* splitting of chemisorbed SiBr₄ into adsorbed SiBr₃ and a bromine adatom on Si-terminated MoSi₂(112) with the tetragonal structure: RPBE//rev-vdW-DF2 (remark: the reactant is unbound in this method, so this means little) Ea from the adsorbed reactant 0.53 eV